First-principles data

Sc6ReO12 (R-3), (10-11) surface, 11.7 Å film by GGA-PBEsol -> surface energy 1.36 J/m²
FeCoNi6 (Cmcm) by EAM (force field) -> shear modulus (Hill average) 75.69 GPa, Young's modulus (Hill average) 198.0 GPa, highest zone-centre vibration of the computed cell 316.7 cm⁻¹, energy of mixing from CoNi3 and FeNi3 in the I4/mmm structure -3.259 meV/atom, Poisson's ratio (Hill average) 0.308, longitudinal speed of sound in a polycrystal 5.562 km/s